Simulation summary

DFT-r2SCAN run on tetragonal PbSnSeTe (space group P4mm, No. 99), +1.5% uniaxial strain along [001] (remark: doubtful: the gap is so narrow that the bands may be crossed or inverted) finished: calculated direct band gap = 0.134 eV
HSE06+D3 run on carbon dioxide-III (space group Cmce, No. 64) finished: calculated direct band gap = 8.762 eV, hole conductivity effective mass (directional harmonic mean) = 2.992 mₑ
HSE06@PBE run on rhombohedral LiF2H (space group R-3m, No. 166) finished: calculated direct band gap = 10.56 eV
LAK run on monoclinic Sc2Sn2O7 (space group C2/m, No. 12) finished: calculated direct band gap = 3.674 eV